At the HSE06 on r2SCAN geometries level, an O atom (bonded to 2 In, 1 Ga and 1 Zn; to 1 In, 1 Ga and 1 Zn without the defect; 2.54 Å from the defect) at interstitial H (charge -1; as H on metal; nearest metals Zn at 1.7 Å, Zn at 1.8 Å, In at 3.0 Å, Ga at 3.0 Å and In at 3.2 Å) in a-In–Ga–Zn–O with cation ratio In:Ga:Zn = 2:1:2 (remark: such values missed their lab check; a learned potential made the glass; usually not the lowest form at this charge) shows a ¹⁷O quadrupole coupling constant (C_Q) of -3.46 MHz.

At the DFT-PBEsol level, perovskite (SrHfO₃)_8 containing 1 Sr-site Na and 1 O-site F (lowest-energy config. found, stress = 0, SG Pm, pseudocubic a ≤ b ≤ c, single domain, 0 K, const. strain) (remark: the same calculation in r2SCAN+rVV10 missed its lab check) shows a minimum eigenvalue of the total (electronic + ionic) dielectric tensor of 25.7, an intermediate principal static dielectric constant of 28.7 and a maximum principal static relative permittivity of 31.3.

At the RPBE//r2SCAN+rVV10 level, the ligand transfer F* + AlH(CH3)2 → H* + AlF(CH3)2, which hands H to a top Al atom (originally bonded to 4 F and 2 O) on AlOF in the amorphous phase (surface unit cell of 1.39 nm²) (remark: not checked against measurements; one site of one small amorphous model; the starting site has a lower form) shows an initial-state adsorption energy E_ads (negative values indicate binding) of -0.81 eV, a reaction energy to the adsorbed products, referenced to the separated reactants, excluding desorption of -0.57 eV and an energy change of reaction at infinite separation of reactants and products, using the lowest-energy form of the surface found of -0.07 eV.

At the PBEsol on r2SCAN geometries level, vacancy-mediated Pt diffusion in Ti₂AlN [#194] (substitutional on the Al site, paired with V_Al) (remark: not checked against measurements) shows a solute–vacancy binding enthalpy at 0 K (positive when the pair is bound) of 0.02 eV.

According to r2SCAN+rVV10 on rev-vdW-DF2 geometries, an ordered monolayer of the carboxylic acid C11H5F17O2 (R-COOH → RCOO* + ½ H2, R = 1H,1H,2H,2H-perfluorodecyl) on bare CoSi2(111), ending in a Si-Co-Si trilayer (grafting density 3.28 molecules/nm², 2 per simulation cell) (remark: not checked against measurements) has a monolayer formation energy per molecule from the uncoated substrate and the vapor (negative values favorable) of -2.05 eV and a substrate work function before coating of 5.34 eV.

According to HSE06-D3(BJ)//r2SCAN+rVV10, the reaction N-H* + N-ZnEt* → (N)2Zn* + C2H6 (later ligand exchange; following N-H* + ZnEt2 → N-ZnEt* + C2H6; the grafted Zn is bonded to one N and one NH2 of the surface) on β-Si3N4(0001) with 6.0 NH2 and 6.0 NH per nm² (1.50 nm² cell) (remark: not checked against measurements; may be largely strain) has an energy of the separated products relative to the initial state of 0.80 eV, an energy of reaction to the adsorbed products, without desorption of 0.58 eV and a desorption energy of the gas-phase product of 0.21 eV.

At the r2SCAN+rVV10 level, a top Zr atom (originally bonded to 6 O) carrying 3 tfac (the surface has 3 H on its O atoms; tfac = trifluoroacetylacetonate) on bare m-ZrO₂(1̄11) surface (surface unit cell of 1.33 nm²) (remark: a state may be metastable; crowded by its periodic images) shows a Zr atom outward displacement of 1.48 angstrom and a number of remaining Zr–surface bonds of 3.

At the r2SCAN+rVV10 level, the etch step *TiF + HF(g) → *TiF-F + H (on 1 O), where F is shared with Ti (HF splitting its H-F bond) on fluorinated anatase TiO₂(101) carrying 5.2 on-top (terminal) and 5.2 bridging F per square nanometre (at a site with one Ti that starts bonded to O at 1.86, O at 1.93, O at 1.93, O at 1.96, O at 2.00 and F at 1.98 Å, 1.16 nm² cell) shows a pre-reaction highest occupied energy level of the slab with respect to vacuum of -9.69 eV, a vacuum-aligned LUMO level of the starting slab of -6.76 eV and a change in the slab's outward dipole per simulation cell on going from the unreacted surface to the saddle point of -0.02 e Å.

At the DFT-r2SCAN level, Pd at the Σ5 (310)[001] symmetric tilt grain boundary in fcc Ir (substituting on the most compressed Ir site, one solute atom per 0.94 nm²) (remark: this method missed its lab check) shows an E_seg relative to a substitutional site in bulk Ir (negative if bound) of 0.19 eV.

At the r2SCAN+rVV10 level, Mg and Zr co-doped wurtzite AlN (8.33% and 8.33% of cation sites, respectively) ((0001) thin film, in-plane biaxial strain -2%, one Al₄₀Mg₄Zr₄N₄₈ quasirandom supercell, homogeneous ferroelectric switching along the path through the planar h-BN-like configuration) shows a V/N_cation at the transition state of 19.37 Å3, a (c/a)_TS of 1.486 and a calculated VBM–CBM gap (at the transition state) of 2.10 eV.

According to rev-vdW-DF2, the reaction Al(N(CH3)2)I2* → Al(N(CH3)2)I* + I* on Al/Cu-terminated θ-CuAl2(101) (remark: this method missed its lab check) has an activation energy from the adsorbed reactant of 0.13 eV and a TS energy vs. gas-phase reactant of -2.17 eV.

At the harmonic transition-state theory on rev-vdW-DF2 level, the reaction AlH3(N(CH3)3)* → AlH3* + N(CH3)3* on Al/Ir-terminated IrAl(110) precovered with 6.8 Cl per nm² (1.02 nm² surface supercell) (remark: this method missed its lab check on clean surfaces' barriers; any barrier to entering the layer is left out; may be too fast, as any rise to the separated fragments isn't counted) shows a log10 of the reactive uptake coefficient at 300 °C, excluding site blocking by the layer of 0.0.

At the DD-PBE0 on r2SCAN geometries level, molybdenum interstitial in amorphous Y₂Si₂O₇ (q = +5, E_F = E_g/2 above the VBM, average of the lowest-energy sites of all cells) (remark: not checked against measurements; a learned potential made the glass) shows an incorporation energy relative to an isolated Mo atom of -1.70 eV.

At the harmonic transition-state theory on RPBE//rev-vdW-DF2 level, the reaction SiH(CH3)3* → Si(CH3)3* + H* on Ru(0001) precovered with 11.8 F per nm² (1.02 nm² cell) (remark: the barrier may be too high, as the path starts above the reactants' lowest state; may be too fast, as any rise to the separated fragments isn't counted; the reactant is unbound in this method, so this means little) shows a 200 °C forward rate constant, log10(k/s⁻¹) of -4.6, a 300 °C forward rate constant, log10(k/s⁻¹) of -1.5 and a 400 °C forward rate constant, log10(k/s⁻¹) of 0.6.

At the DFT-r2SCAN level, Zn migration by the vacancy mechanism in Os [P63/mmc] (on Os's site, paired with a vacancy of Os) shows a Bader charge on Zn at the saddle point of 0.41 e, a Zn magnetic moment at the saddle point of 0 μ_B, a relaxation volume at the saddle point of -1.2 Å3 and a shortest Zn–Os separation in the transition-state geometry of 2.61 angstrom.

According to r2SCAN+rVV10, the etch step (*Ge)(*GeH)GeF2 + HCl(g) → (*GeH)GeClF2 + *GeH (HCl breaking the Ge-Ge back bond; once the site has reacted with 1 HF) on H/Ge(110) at a coverage of one H on every top-layer Ge atom (1.36 nm² supercell) has a Ge-Cl distance at the transition state (a bond that the reaction forms) of 2.55 Å, a Ge-H distance at the transition state (a bond that the reaction forms) of 2.14 Å, a scissile Cl–H bond length in the transition structure of 1.39 angstrom, a TS bond distance of the Ge–Ge bond cleaved in the reaction of 3.31 angstrom and a lower limit on the imaginary-mode frequency ν_i at the saddle point of 223 1/cm.